compound	symmetry	system	functional	remark	result	experiment
TlMoOCl4	C2, #5	uniaxially strained by +2% along [001]	rev-vdW-DF2	-	total magnetic moment per atom 0.1 μB per atom	-
AgPd2NiMg4	R-3m, #166	-	PBEsol	-	formation energy -0.4 eV atom⁻¹	-
Al2Ga4P3As3	Pm, #6	uniaxially strained by +3.6% along [100]	r2SCAN	-	distance from arsenic to the furthest atom in its first coordination sphere 2.491 angstrom; average transverse strain -0.773 %	-
SrRhO6I	P312	-	HSE06	-	average volume per atom 14 A^3/atom	-
RuK2F6	P-3m1, #164	-	HSEsol	-	total magnetic moment per atom 0.2 μB per atom	-
Ge2Pb9C5	R3m, #160	-	r2SCAN	-	calculated band gap 0.0 eV	-
ZrMo2O8 (zirconium molybdate)	P-3m1, #164	uniaxially strained by +1% along [1-100]	vdW-DF-C09	-	electron effective mass 0.78 m_0	-
Pb3Ge5Se2Te6	Cm, #8	uniaxially strained by +1% along [100]	r2SCAN	-	cell parameter a 8.002 angstrom; b-axis length 4.275 angstrom; ρ_calc 6.607 g/cm^3; mean nearest-neighbor separation 2.807 angstrom; d_min(Ge–first shell) 2.555 angstrom; distance from germanium to the furthest atom in its first coordination sphere 3.518 angstrom	-
C2H6Br2SSe	P21/c	at 1 GPa	HSE06+D3(BJ)	-	calculated band gap 3.4 eV	-
Ga2Ag7	P-3m1, #164	-	PBEsol	-	average volume per atom 16 A^3/atom	-
In5BiTe9	Cm	-	LDA	doubtful: it includes the strain energy of another functional's geometry	formation energy -0.2 eV atom⁻¹	-
TiNb7	I4/mmm, #139	-	HSE06	-	calculated band gap 0.0 eV	Nb0.875Ti0.125 (alloy, Im-3m): band gap = 0 eV (a metal, no gap)